Simulation summary

| Crystal | Space group | Case | Functional | Result |
|---|---|---|---|---|
| La2 Si1 Zn1 (010) | P2_1/m, #11 | slab thickness = 10.3 Å | vdW-DF3-opt1 | computed bandgap energy 0.00 eV |
| wolframite-type indium vanadate | P2/c, #13 | beryllium dopant on an indium site (Be_In), 1/4 substitution | PBEsol | unit cell dimension a 4.650 Å; cell parameter along the b axis 5.725 Å; c-axis length 4.887 Å; average of the 6 shortest interatomic distances from the doping site 2.014 Å; lattice volume change on a per-atom basis -1.222 % |